First-principles data

LDA predicts that perovskite potassium cobalt fluoride has a formation energy of -2.44 eV/atom. PBE predicts that CuRh (Pmma, no. 51) has a magnetic moment of 0.37 μ_B/atom. PBE predicts that Sr2RuTaO6 (P4/mmm) has a ρ of 7.045 g/cm3, an avg. NN distance r_NN of 2.134 Å, a lattice constant a of 4.033 Å, a c-axis lattice parameter of 8.016 Å and a mean distance between the tantalum site and the 6 closest atoms of 1.998 Å. PBE gives Al2SSe (Pmn21, no. 31) (uniaxial strain ∥ [100]: +0.8%) a V/N of 25.5 Å^3/atom. PBEsol predicts that YbH2 (Pnma) (+2% uniaxial strain along [100]) has a lowest ω_opt(Γ) (< 0 if imaginary) of 71.75 1/cm and a mean clamped-ion dielectric constant of 4.760. MACE-MPA-0 (machine-learned potential) predicts that Ba3N (P63/mcm, no. 193) has a V/N of 46.2 Å^3/atom. PET-MAD-S 1.6 (machine-learned potential) predicts that a freestanding sheet of SeTeW (in-plane ε_xx = ε_yy = -1.2%) has a strain energy per atom of 2.598 meV/atom and an average in-plane stress σ_2D (+ tensile, − compressive) of -1.052 N/m. PBEsol predicts that delta2-molybdenum mononitride (+1.6% biaxial strain in (11-20), no Poisson relaxation) has an avg. NN distance r_NN of 2.183 Å, a minimum first-shell distance around N of 2.183 Å and a largest N–ligand distance in the first coordination shell of 2.187 Å. rigid-ion Morse (force field) predicts that α-cristobalite SiO2 (P41212) has a bulk modulus B of 17 GPa. In the lab, it shows a bulk modulus of 16.4 GPa (α-cristobalite, 298 K, adiabatic, Voigt-Reuss-Hill average). PBE gives AgCl2Cu (P3m1, no. 156) ((0001)-plane biaxial strain: +1.2%) a V/N of 23.6 Å^3/atom. PBE predicts that a sheet of YGe2SbS5 has a formation energy of -0.71 eV/atom. PBEsol gives Bi2GeS4 (I-4m2, no. 119) a formation energy of -0.27 eV/atom. PET-OMAD-S (machine-learned potential) gives Li2NbO6Ta (R-3, no. 148) ((0001)-plane biaxial strain: +2.4%) a V/N of 10.9 Å^3/atom. PBE gives O10RuV2W (Pmn21, no. 31) a formation energy of -1.84 eV/atom. r2SCAN predicts that CdIn2SnSb4 (Cm) (remark: doubtful) has a density of states N(E) averaged over approximately E_F ± 0.2 eV of 0.022 states/eV per atom. LDA predicts that Ga2Al4As3Sb3 (Cm) (+2.25% shear strain between [100] and [010]) has a strain energy per atom of 1.838 meV/atom and a shearing stress of 1.042 GPa. PBE predicts that O4SiSn (F-43m, no. 216) (at a pressure of 5 GPa) (remark: without LO-TO splitting) has an ω_max(Γ) of 1132 1/cm. PBEsol predicts that HfO6Sr2Ti (Amm2, no. 38) has a conduction-band effective mass of 1.75 m₀. LDA gives CaCdO4Sn2 (Pm, no. 6) (remark: doubtful) a reciprocal of the direction-averaged inverse hole effective mass of 1.480 m₀. MACE-MPA-0+D3(BJ) (machine-learned potential) gives GeC (P63/mmc) (at 2 GPa) a V/N of 14.7 Å^3/atom. PET-MAD-S 1.6 (machine-learned potential) gives HgTe2Zn (R3m, no. 160) ((0001)-plane biaxial strain: +2.4%) a strain energy per atom of 8.404 meV/atom and a mean biaxial stress (tension positive) of 1.742 GPa. PBE+D3(BJ) gives BrMoP (P-6m2, no. 187) (at a pressure of 6 GPa) a calculated E_gap of 0.00 eV. r2SCAN gives zincblende beryllium sulfide (ε = +1.5% along [001], all other strain components zero) an avg. NN distance r_NN of 2.121 Å, a minimum first-shell distance around Be of 2.121 Å and a largest Be–ligand distance in the first coordination shell of 2.121 Å. HSE06 gives InN2Sc (P3m1, no. 156) ((0001)-plane biaxial strain: +2.4%) a calculated E_gap of 2.16 eV.